oxygen-deficient Al-doped rutile TiO₂ (2 Ti-site Al and 1 O vacancy in 8 f.u.), lowest arrangement found, stress-free, space group Cm, the ideal rutile cell's axes a ≤ b
functional: PBEsol on r2SCAN+rVV10 geometries
remark: not checked against measurements; a lower form of the rutile cell exists
mean Born effective charge of Al along a: 3.45 e
mean Born effective charge of Al along b: 3.45 e
mean Born effective charge of Al along c: 3.51 e
mean Born effective charge of Ti along a: 5.19 e
mean Born effective charge of Ti along b: 5.19 e
mean Born effective charge of Ti along c: 6.38 e

(Al, H) co-doped rutile TiO₂ (1 Ti-site Al and 1 interstitial H in 8 f.u.), lowest arrangement found, (101) film clamped to the lattice of MoO2, space group P1, the ideal rutile cell's axes
functional: PBEsol on r2SCAN+rVV10 geometries
remark: not checked against measurements; for one orientation of the dopants
mean Born effective charge of Al along a: 3.42 e
mean Born effective charge of Al along b: 3.64 e
mean Born effective charge of Al along c: 3.95 e
mean Born effective charge of Ti along a: 5.09 e
mean Born effective charge of Ti along b: 5.19 e
mean Born effective charge of Ti along c: 6.80 e